When the (11-20) surface of In2PAs [R3m] (6.3 Å film) is calculated with r2SCAN+D4 (remark: doubtful: it includes the strain energy of another functional's geometry), the surface energy σ is 0.77 J/m2.